Simulation summary

Crystal  Symmetry  Case  Theory  Remark  Result
tetragonal GaAlSb2  P-4m2  W(Al), ordered alloy, under the most favorable growth conditions for the defect, Δμ_W = 0 eV and Δμ_Al = -0.48 eV relative to the elemental phases  r2SCAN+rVV10 with HSE06 band edges  not checked against measurements  formation energy (charge +1, Fermi level at VBM) 2.97 eV; formation energy (charge 0, Fermi level at VBM) 3.62 eV; formation energy (charge -1, Fermi level at VBM) 4.66 eV; formation energy with the Fermi level at midgap 3.52 eV
triclinic Ge4Se3S  P-1  Y(Ge), ordered alloy, 2i site with mixed 1 S / 2 Se coordination, mean neighbour distance 2.53 Å, growth regime giving the lowest formation energy, Y and Ge chemical potentials of -5.18 and 0 eV referenced to the elemental phases  r2SCAN+rVV10 with HSE06 band edges  not converged with the cell's size; not checked against measurements  formation energy (charge +1, Fermi level at VBM) 0.60 eV; formation energy with the Fermi level at midgap 1.33 eV
orthorhombic PbZrO3  -  Mo(Zr), at the chemical-potential limit giving the lowest formation energy, Δμ(Mo) = -1.9 eV, Δμ(Zr) = -6.26 eV (elemental references)  r2SCAN with HSE06 band edges  not checked against measurements  formation energy (charge -4, Fermi level at VBM) 15.01 eV; formation energy with the Fermi level at midgap 0.10 eV
cubic InAl3As4  P-43m  Co(In), ordered alloy, under the most favorable growth conditions for the defect, Δμ_Co = -0.17 eV and Δμ_In = -0.44 eV relative to the elemental phases  r2SCAN with HSE06 band edges  not checked against measurements  formation energy (charge +1, Fermi level at VBM) 1.72 eV; formation energy (charge -1, Fermi level at VBM) 2.15 eV; formation energy (charge -2, Fermi level at VBM) 4.35 eV; formation energy with the Fermi level at midgap 1.07 eV
tetragonal HfO2  P4_2/nmc  Sc(Hf), atoms exchanged with reservoirs of the pure elements  HSE06  a hybrid suits this metal reservoir poorly; not checked against measurements  formation energy (charge +1, Fermi level at VBM) 0.61 eV
Aurivillius-phase SrBi2Ta2O9  Cmc2_1  Cr(i), atoms exchanged with reservoirs of the pure elements  HSE06  a lower state may be missing; a hybrid suits this metal reservoir poorly; not checked against measurements  formation energy (charge +1, Fermi level at VBM) -2.30 eV
2H-MoTe2  P6_3/mmc  Gd(Mo), at the chemical-potential limit giving the lowest formation energy, Δμ(Gd) = -3.91 eV, Δμ(Mo) = -0.55 eV (elemental references)  r2SCAN+rVV10 with HSE06 band edges  the defect may not keep this charge in a larger cell; the guest's 4f shell is frozen; not checked against measurements  formation energy (charge +1, Fermi level at VBM) 3.08 eV
zinc-blende BP  -  Ca(B), atoms exchanged with reservoirs of the pure elements  HSE06  not converged with the cell's size; not checked against measurements  formation energy (charge +1, Fermi level at VBM) 5.08 eV
YAG (Y3Al5O12)  -  Br(O), atoms exchanged with reservoirs of the pure elements  HSE06  an unsure finite-size correction; a lower state may be missing; not checked against measurements  formation energy (charge +5, Fermi level at VBM) 0.22 eV
tetragonal MgZnSe2  P-4m2  Re(Zn), chemically ordered alloy, μ − μ_element = 0 eV for Re and 0 eV for Zn  r2SCAN+rVV10 with HSE06 band edges  not checked against measurements  formation energy (charge +2, Fermi level at VBM) 2.36 eV; formation energy (charge +1, Fermi level at VBM) 3.28 eV; formation energy (charge -1, Fermi level at VBM) 7.84 eV; formation energy (charge -2, Fermi level at VBM) 11.34 eV; formation energy with the Fermi level at midgap 4.75 eV
α-CaF2  -  Ga(Ca), at the chemical-potential limit giving the lowest formation energy, Δμ(Ga) = 0 eV, Δμ(Ca) = -4.95 eV (elemental references)  r2SCAN with HSE06 band edges  an unsure finite-size correction; not checked against measurements  formation energy (charge -3, Fermi level at VBM) 25.88 eV
WO3  P21/c  Re on W's site, in the growth that favours it most, with chemical potentials relative to the elements of -3.75 eV for Re and -5.96 eV for W  r2SCAN with HSE06 band edges  not checked against measurements  formation energy (charge +1, Fermi level at VBM) -2.06 eV; formation energy with the Fermi level at midgap -0.51 eV
zircon (ZrSiO4)  -  Mg(Si), at the chemical-potential limit giving the lowest formation energy, Δμ(Mg) = -5.03 eV, Δμ(Si) = -7.11 eV (elemental references)  r2SCAN with HSE06 band edges  not converged with the cell's size; not checked against measurements  formation energy (charge +2, Fermi level at VBM) 2.38 eV; formation energy (charge +1, Fermi level at VBM) 3.45 eV; formation energy (charge -2, Fermi level at VBM) 8.13 eV; formation energy with the Fermi level at midgap 1.68 eV
ZrO2  P42/nmc  Fe on Zr's site, in the growth that favours it most, with chemical potentials relative to the elements of -2.59 eV for Fe and -8.96 eV for Zr  r2SCAN with HSE06 band edges  not checked against measurements  formation energy (charge +1, Fermi level at VBM) 0.46 eV; formation energy (charge 0, Fermi level at VBM) 1.90 eV; formation energy (charge -1, Fermi level at VBM) 3.42 eV; formation energy (charge -2, Fermi level at VBM) 7.25 eV; formation energy (charge -3, Fermi level at VBM) 13.23 eV; formation energy (charge -4, Fermi level at VBM) 18.45 eV
ferroelectric LiNbO3  R3c  Re on Nb's site, in the growth that favours it most, with chemical potentials relative to the elements of -0.34 eV for Re and -4.68 eV for Nb  r2SCAN with HSE06 band edges  not checked against measurements  formation energy (charge +2, Fermi level at VBM) -5.78 eV; formation energy (charge +1, Fermi level at VBM) -2.75 eV; formation energy (charge 0, Fermi level at VBM) 0.52 eV; formation energy (charge -1, Fermi level at VBM) 3.98 eV; formation energy with the Fermi level at midgap -0.75 eV
tetragonal InAlP2  P-4m2  Be(In), at the chemical-potential limit giving the lowest formation energy, Δμ(Be) = -0.23 eV, Δμ(In) = -0.27 eV (elemental references)  r2SCAN with HSE06 band edges  not checked against measurements  formation energy (charge +1, Fermi level at VBM) 1.56 eV; formation energy (charge -1, Fermi level at VBM) 1.37 eV; formation energy with the Fermi level at midgap 0.24 eV
cubic Ga3AlP4  P-43m  Hf(Ga), ordered alloy, under the most favorable growth conditions for the defect, Δμ_Hf = -1.82 eV and Δμ_Ga = 0 eV relative to the elemental phases  r2SCAN with HSE06 band edges + a polaron self-interaction correction  not checked against measurements  formation energy (charge 0, Fermi level at VBM) 2.78 eV
ZnTe  -  B(Te), at the chemical-potential limit giving the lowest formation energy, Δμ(B) = 0 eV, Δμ(Te) = -1.07 eV (elemental references)  r2SCAN+rVV10 with HSE06 band edges  not checked against measurements  formation energy (charge +1, Fermi level at VBM) 4.18 eV; formation energy (charge 0, Fermi level at VBM) 4.22 eV
alpha-TeO2  P41212  Pd on Te's site, in the growth that favours it most, with chemical potentials relative to the elements of -0.08 eV for Pd and -0.97 eV for Te  r2SCAN with HSE06 band edges  not checked against measurements  formation energy (charge -3, Fermi level at VBM) 8.95 eV; formation energy (charge -4, Fermi level at VBM) 12.88 eV; formation energy with the Fermi level at midgap 1.57 eV
ceria (CeO2)  Fm-3m  cerium-site copper, best-case growth conditions for incorporation, μ_Cu = -0.47 eV and μ_Ce = -8.97 eV with the elemental standard states as zero  r2SCAN with HSE06 band edges  an unsure finite-size correction; not checked against measurements  formation energy (charge +5, Fermi level at VBM) -2.02 eV
HfZrO4  P-1  Li on Zr's site, an ordered alloy, in the growth that favours it most, with chemical potentials relative to the elements of -2.77 eV for Li and -9.04 eV for Zr  r2SCAN with HSE06 band edges + a polaron self-interaction correction  not checked against measurements  formation energy (charge -2, Fermi level at VBM) 7.55 eV
rhombohedral Bi2Se3  -  Pb(Bi), at the chemical-potential limit giving the lowest formation energy, Δμ(Pb) = -1.33 eV, Δμ(Bi) = -1.09 eV (elemental references)  r2SCAN+rVV10 with HSE06 band edges  not checked against measurements  formation energy (charge +1, Fermi level at VBM) 0.81 eV; formation energy (charge -1, Fermi level at VBM) 0.61 eV; formation energy with the Fermi level at midgap 0.21 eV
cubic InAl3P4  P-43m  Fe(In), ordered alloy, under the most favorable growth conditions for the defect, Δμ_Fe = -0.14 eV and Δμ_In = 0 eV relative to the elemental phases  r2SCAN with HSE06 band edges  not checked against measurements  formation energy (charge +2, Fermi level at VBM) 1.78 eV; formation energy (charge 0, Fermi level at VBM) 1.46 eV; formation energy (charge -1, Fermi level at VBM) 2.86 eV; formation energy (charge -2, Fermi level at VBM) 5.43 eV; formation energy with the Fermi level at midgap 1.46 eV
rock-salt PbSe  Fm-3m  Ir(Pb), at the chemical-potential limit giving the lowest formation energy, Δμ(Ir) = 0 eV, Δμ(Pb) = -0.71 eV (elemental references)  r2SCAN+rVV10 with HSE06 band edges  the defect may not keep this charge in a larger cell; not checked against measurements  formation energy (charge +3, Fermi level at VBM) 1.94 eV; formation energy (charge +2, Fermi level at VBM) 1.76 eV